rev-vdW-DF2 predicts that the band of the antisymmetric deformation of CH3 bonded to Ru and Si (the lower in wavenumber of 2 such; 2 modes per cell) at the reacting site before the step Cl* + SiMe3* → SiMe3Cl (earlier: SiMe3Cl dissociates at its bond to Cl) on pristine Ru(0001) (1.0 nm² supercell) (remark: such values missed their lab check in r2SCAN+rVV10) has an intensity-weighted average harmonic wavenumber of 1289 cm-1.